Formula & Symmetry & Functional & Result \\
\hline
ScPd9Ag2 & P4/mmm & r²SCAN & mean atoms-in-molecules (AIM) charge on Sc 1.67 e; mean atoms-in-molecules (AIM) charge on Pd -0.22 e; mean atoms-in-molecules (AIM) charge on Ag 0.16 e \\
monoclinic Nb5 Se8 & C2/m, monoclinic & r²SCAN & mean atoms-in-molecules (AIM) charge on Nb 1.42 e; mean atoms-in-molecules (AIM) charge on Se -0.89 e \\
U2Co21B6 & Fm-3m & r²SCAN & mean atoms-in-molecules (AIM) charge on U 1.05 e; mean atoms-in-molecules (AIM) charge on Co 0.05 e; mean atoms-in-molecules (AIM) charge on B -0.51 e \\
LaPdCuGe2 & I-4m2 & r²SCAN & mean atoms-in-molecules (AIM) charge on La 1.57 e; mean atoms-in-molecules (AIM) charge on Pd -0.68 e; mean atoms-in-molecules (AIM) charge on Cu -0.10 e; mean atoms-in-molecules (AIM) charge on Ge -0.40 e \\